According to HISS, O substituting for F (site 2 of 6) in a sheet of Bi2F12Zn (with 8.33% oxygen) has an EA of 7.2 eV.